Simulation summary

We ran r²SCAN on crystalline Zr/ZrO2 (remark: a learned potential made the glass; this method failed its lab check) and found that its EWF is 3.576 eV.

We ran r2SCAN+rVV10 on Ga(010)/LiTaO3(10−10) (remark: this method failed a lab check: a work of adhesion's change between two substrates) and found that its ideal work of separation is 0.81 J/m^2, its W_adh (upper limit 2 × metal surface energy) is 0.81 J/m^2 and its wetting angle is 113 degrees.

We ran r2SCAN+rVV10 on Im-3 IrAs3(100) on P4/nmm NdOBr(001) and found that its ideal work of separation is 0.30 J/m^2, its shortest distance across the interface is 3.44 Å and its interfacial dipole is -0.06 eV.

We ran r2SCAN+rVV10 on Ta2Se3(10-1) on InSb(100) (remark: this method failed a lab check: work of separation) and found that its ideal work of separation is 0.35 J/m^2.

We ran r2SCAN+rVV10 with dielectric-dependent hybrid r2SCAN band edges on a MgGeAs2(001)/ZnSnAs2(100) stack (remark: not checked against measurements) and found that its barrier height for holes going from MgGeAs2 to ZnSnAs2 is -0.34 eV and its barrier height for electrons going from ZnSnAs2 to MgGeAs2 is 0.72 eV.

We ran r2SCAN+rVV10 on P63/mmc YSF(0001) on P-3m1 TiS2(0001) and found that its ideal work of separation is 0.20 J/m^2, its shortest distance across the interface is 2.82 Å and its interfacial dipole is 1.20 eV.

When RuAl(111) on Ge2As2Te5(0001) is calculated with r2SCAN+rVV10 (remark: this method failed a lab check: work of separation), the ideal work of separation is 2.93 J/m^2.

We ran r2SCAN with HSE06 band edges on the La3Se4/Si(100) interface (remark: this method failed its lab check) and found that its electron injection barrier is 0.15 eV and its hole injection barrier is 0.97 eV.

When crystalline WZr on amorphous HfO2 with 4.5 O/nm² between them is calculated with r2SCAN with HSE06 band edges (remark: a learned potential made the glass; doubtful), the hole injection barrier is 4.263 eV.

When RuAl(110)/SrF2(110) is calculated with r2SCAN+rVV10 (remark: this method failed a lab check: a work of adhesion's change between two substrates), the ideal work of separation is 0.54 J/m^2, the W_adh (upper limit 2 × metal surface energy) is 0.54 J/m^2 and the wetting angle is 143 degrees.

We ran r²SCAN on crystalline Pt3Ti/Al2O3, with 7 O/nm² at the interface (remark: a learned potential made the glass) and found that its work function of the separated electrode is 5.715 eV and its ideal work of separation with unrelaxed surfaces is 2.967 J/m^2.

When crystalline Hf3ZrN4 on amorphous HfSiO4 is calculated with r²SCAN (remark: a learned potential made the glass), the work function of the separated electrode is 4.938 eV and the ideal work of separation with unrelaxed surfaces is 0.880 J/m^2.

When TmIn3(110) on CuInSe2(110) is calculated with r2SCAN+rVV10 (remark: this method failed a lab check: work of separation), the ideal work of separation is 1.33 J/m^2.

When an interfacial In_Ge or In_Si defect in the Si0.5Ge0.5/Si(001) heterostructure (impurity sheet density 0.84×10¹⁴ cm⁻²) is calculated with r²SCAN (remark: the alloy is an ordered stand-in), the solute segregation energy ΔE_seg referenced to a bulk-like site in Si is -0.24 eV and the interface segregation energy with respect to a bulk-like site in Si0.5Ge0.5 is 0.08 eV.

We ran r2SCAN with HSE06 band edges on the TaAl3/ZnO(0001) interface (remark: this method failed its lab check) and found that its electron injection barrier is 0.15 eV and its hole injection barrier is 2.35 eV.

When LaSi on ZnS(110) is calculated with r2SCAN with HSE06 band edges (remark: this method failed a lab check: a barrier's change between two contacts on one III–V crystal; this method failed a lab check: a barrier's change between two nitrides or other such compounds on Si or Ge), the electron injection barrier is 0.86 eV and the hole injection barrier is 2.50 eV.